DFT results

Zn₃Te₄ (C2/c, no. 15) / r2SCAN+rVV10 / ρ: 5.68 g/cc / formation energy ΔEcp relative to the most competing phases: 79 meV per atom / cohesive energy: 2.51 eV atom⁻¹